Computed values

[Boltzmann equation in r2SCAN] titanium orthosilicate (space group #65), temperature: 300, grain: 20: isotropic average of the lattice thermal conductivity tensor at 300 K (Boltzmann transport, r2SCAN meta-GGA) = 25.12 W/(m K), r2SCAN BTE phonon thermal conductivity κph in the direction of poorest heat conduction at 300 K = 19.02 W/(m K), κph anisotropy ratio (max/min, 300 K, r2SCAN-BTE) = 1.91, mean ratio of phonon line width to phonon frequency at 300 K (DFT-BTE, r2SCAN) = 1.9 %, ratio of coherence conductivity κc to total lattice thermal conductivity κL at 300 K (BTE with the r2SCAN functional) = 2 %, phonon thermal conductivity for 20 nm grains at 300 K calculated with r2SCAN = 10.4 W/(m K)